Relaxed structures from a DFT study of a vacancy of P in GaP (F-43m)

They can include metastable forms, forms that only their symmetry keeps from distorting, and reference structures, such as a clean host or a free molecule. Many lattices were held, and may come from another functional. Learned potentials proposed many of the starting structures, and made any amorphous part.

A supercell with the defect (108 Ga and 107 P atoms, charge -3), relaxed in r2SCAN:
215
Lattice="0 0 16.3558 0 16.3559 0 -16.3559 0 0" pbc="T T T"
Ga -13.703 2.644 0.033
Ga -2.713 2.616 0.013
Ga -8.18 2.735 0.003
Ga -10.927 5.447 0.007
Ga -5.431 5.433 0.005
Ga -0.013 5.426 0.013
Ga -13.651 8.198 0.005
Ga -8.156 8.183 0.008
Ga -2.711 8.205 0.015
Ga -10.903 10.896 0.002
Ga -5.377 10.987 0.039
Ga -0.011 11.015 0.015
Ga -8.166 13.637 0.008
Ga -10.914 16.349 0.008
Ga -2.512 14.238 0.216
Ga -0.212 15.793 0.18
P -15.093 1.219 1.307
P -3.988 12.413 1.313
P -4.007 1.237 1.418
P -9.541 1.365 1.363
P -1.364 4.042 1.362
P -12.297 4.061 1.353
P -6.792 4.069 1.371
P -15.007 6.815 1.363
P -9.541 6.815 1.362
P -4.075 6.816 1.363
P -12.29 9.562 1.371
P -6.786 9.568 1.355
P -1.363 9.59 1.363
P -9.541 12.265 1.363
P -15.077 12.396 1.417
P -12.281 14.992 1.362
P -6.8 14.993 1.364
Ga -0.21 14.176 2.517
Ga -2.546 15.793 2.514
Ga -13.656 0.018 2.731
Ga -0.017 2.613 2.708
Ga -10.904 2.733 2.724
Ga -5.39 2.657 2.688
Ga -13.653 5.43 2.72
Ga -2.713 5.426 2.712
Ga -8.159 5.451 2.716
Ga -10.925 8.179 2.716
Ga -5.431 8.198 2.721
Ga -0.013 8.205 2.713
Ga -8.18 10.896 2.724
Ga -13.694 10.976 2.687
Ga -2.711 11.015 2.715
Ga -10.915 13.636 2.719
Ga -5.43 13.606 2.734
Ga -8.167 16.349 2.719
P -1.418 1.219 3.989
P -1.309 12.395 4.005
P -12.258 1.374 4.084
P -6.807 1.361 4.085
P -15.019 4.048 4.063
P -9.535 4.1 4.083
P -4.077 4.062 4.076
P -12.286 6.807 4.079
P -6.798 6.821 4.08
P -1.363 6.815 4.074
P -9.55 9.528 4.084
P -15.005 9.569 4.077
P -4.066 9.578 4.066
P -12.276 12.269 4.084
P -6.828 12.253 4.088
P -14.959 15.011 4.123
P -9.542 14.993 4.086
P -4.131 14.966 4.133
Ga -16.35 0.018 5.426
Ga -10.907 0.002 5.447
Ga -2.693 2.644 5.378
Ga -13.638 2.723 5.444
Ga -8.17 2.725 5.438
Ga -5.433 5.439 5.432
Ga -0.006 5.43 5.428
Ga -10.91 5.456 5.444
Ga -13.651 8.19 5.431
Ga -8.173 8.174 5.445
Ga -2.721 8.198 5.431
Ga -10.914 10.904 5.438
Ga -5.446 10.905 5.446
Ga -0.038 10.975 5.388
Ga -8.179 13.627 5.449
Ga -2.73 13.605 5.431
Ga -13.628 13.645 5.453
Ga -5.457 16.342 5.457
P -14.997 1.374 6.824
P -9.538 1.368 6.811
P -4.085 1.359 6.808
P -12.271 4.092 6.81
P -6.809 4.092 6.807
P -1.373 4.061 6.785
P -15.003 6.807 6.796
P -9.542 6.815 6.812
P -4.081 6.821 6.797
P -12.275 9.537 6.807
P -6.812 9.536 6.813
P -1.355 9.562 6.791
P -14.997 12.269 6.806
P -9.546 12.261 6.813
P -4.088 12.254 6.827
P -12.254 14.996 6.828
P -6.83 14.988 6.829
P -1.363 14.993 6.801
Ga -13.634 0.002 8.175
Ga -8.181 0 8.18
Ga -10.908 2.726 8.174
Ga -5.439 2.727 8.168
Ga -0.002 2.733 8.177
Ga -2.719 5.448 8.155
Ga -13.638 5.456 8.172
Ga -8.175 5.451 8.174
Ga -10.908 8.18 8.174
Ga -5.445 8.174 8.174
Ga -0.01 8.179 8.157
Ga -13.643 10.904 8.168
Ga -8.175 10.905 8.176
Ga -2.724 10.896 8.179
Ga -10.902 13.631 8.18
Ga -5.448 13.627 8.179
Ga -0.007 13.636 8.166
Ga -2.718 16.349 8.167
P -12.271 1.368 9.544
P -6.812 1.369 9.536
P -1.363 1.365 9.541
P -14.998 4.101 9.547
P -9.541 4.09 9.54
P -4.085 4.101 9.533
P -12.27 6.815 9.54
P -6.813 6.815 9.541
P -1.364 6.815 9.541
P -14.998 9.528 9.532
P -9.541 9.54 9.541
P -4.084 9.53 9.549
P -12.269 12.261 9.536
P -6.811 12.262 9.548
P -1.363 12.265 9.541
P -14.995 14.993 9.54
P -9.539 14.992 9.542
P -4.086 14.993 9.542
Ga -10.901 0.001 10.9
Ga -5.448 0.003 10.904
Ga -13.643 2.725 10.912
Ga -8.175 2.727 10.907
Ga -2.723 2.735 10.902
Ga -10.908 5.451 10.907
Ga -5.444 5.458 10.91
Ga -0.009 5.451 10.922
Ga -13.637 8.174 10.908
Ga -8.174 8.181 10.908
Ga -2.718 8.183 10.926
Ga -10.906 10.905 10.907
Ga -5.437 10.906 10.915
Ga -0.002 10.896 10.902
Ga -13.633 13.627 10.903
Ga -8.178 13.632 10.904
Ga -2.717 13.637 10.916
Ga -0.006 16.349 10.915
P -14.997 1.361 12.274
P -9.546 1.369 12.269
P -4.087 1.377 12.253
P -12.274 4.092 12.273
P -6.812 4.094 12.27
P -1.354 4.069 12.289
P -15.002 6.821 12.284
P -9.541 6.815 12.269
P -4.08 6.812 12.286
P -12.269 9.537 12.27
P -6.807 9.539 12.275
P -1.371 9.569 12.296
P -14.994 12.253 12.253
P -9.534 12.262 12.27
P -4.082 12.272 12.278
P -12.252 14.988 12.251
P -6.825 14.998 12.257
P -1.361 14.993 12.281
Ga -8.177 0.004 13.634
Ga -2.73 0.027 13.649
Ga -10.913 2.727 13.642
Ga -5.445 2.725 13.636
Ga -13.65 5.439 13.649
Ga -8.172 5.458 13.638
Ga -10.908 8.174 13.637
Ga -13.636 10.905 13.636
Ga -8.166 10.906 13.644
Ga -10.903 13.627 13.633
Ga -5.451 13.646 13.631
Ga -13.624 16.342 13.624
Ga -0.037 2.658 13.691
Ga -2.721 5.433 13.651
Ga -5.43 8.195 13.651
Ga -0.005 8.199 13.651
Ga -2.687 10.987 13.706
Ga -16.348 13.606 13.652
P -12.274 1.36 14.996
P -6.828 1.377 14.995
P -15.006 4.062 15.004
P -9.548 4.101 14.997
P -4.065 4.052 15.017
P -12.285 6.821 15.001
P -6.796 6.812 15.002
P -1.363 6.816 15.007
P -9.532 9.53 14.997
P -15.016 9.578 15.016
P -4.074 9.572 15.008
P -12.254 12.254 14.994
P -6.804 12.271 15
P -14.949 14.967 14.951
P -9.54 14.993 14.996
P -4.123 15.024 14.959
P -1.308 1.237 15.075
P -1.413 12.414 15.095
Ga -5.432 0.027 16.351
Ga -13.651 13.605 16.351
